DFT results

We ran PBEsol on a (101) slab of copper(II) oxide (CuO) (about 8 Å thick, with Se for the outermost O) and found that its magnetic moment is 0.05 μB/atom.
We ran PBE+D3(BJ) on a two-dimensional (2D) nanosheet of NbCrS₄ in Cm, #8 (1 layer) and found that its magnetic moment is 0.16 μB/atom.
When a (001) slab of iron diantimonide (FeSb₂) (about 8 Å thick) is calculated with rVV10, the magnetic moment is 0.51 μB/atom.
When NiCoFe₂ in P4/mmm, #123 is calculated with revPBE, the magnetic moment is 2.04 μB/atom.
When a (100)-oriented FeTiB₂ surface in Pmn2₁, #31 (9.1 Å film) is calculated with PBE (remark: not the ground state), the magnetic moment is 0.17 μB/atom.
When a (100)-oriented SnVO₄ surface in Cmmm, #65 (13.0 Å film) is calculated with PW91, the magnetic moment is 0.17 μB/atom.
When a (100)-oriented Co₂CaP₂ surface in I4/mmm, #139 (7.6 Å film) is calculated with LDA, the magnetic moment is 0.00 μB/atom.
We ran LDA on a (001) slab of iron monoboride (FeB) in Pnma, #62 (7.9 Å film) and found that its magnetic moment is 0.86 μB/atom.